crystal & space group & case & theory & remark & long-time d-shell moment in the paramagnet (maximum over sites) [μB] & largest instantaneous d-electron local moment [μB] & effective mass enhancement \\
\hline
Ga2LaMgNi2 & P-3m1 & +0.8% equibiaxial strain in (0001) & PBEsol+DMFT & - & 0.063 & 0.970 & 1.152 \\
Hf2N6V3Zr & P-62m & - & PBEsol+DMFT & - & 0.148 & 1.692 & 1.117 \\
Co2Y3Zn & P4/mmm & - & PBEsol+DMFT & - & 0.390 & 1.485 & 1.613 \\
CFe2SnV & P4/mmm & - & PBEsol+DMFT & not the ground state & 1.323 & 2.076 & 3.273 \\